Calculated properties

crystal	method	remark	thermochemical threshold energy at 0 K [eV]
the gas-phase ion-pair formation e⁻ + P(SiH3)2 → P(SiH3)⁻ + SiH3⁺ + e⁻	CCSD(T)//ωB97X-D3(BJ)	not checked against measurements	9.32